DFT results

[HSE06 hybrid DFT] N at an O vacancy near the interface of amorphous Al2O3 with ZnO(11-20), 0.5 angstroms inside the Al2O3 (amorphous) from interface 1 (remark: one site in one model; the glass itself may hold the carrier; the defect moves or rebonds away from this site; includes a wider rearrangement of the stack; this method missed its lab check): E(+5/+3) − E_V, with E_V of ZnO = 0.39 eV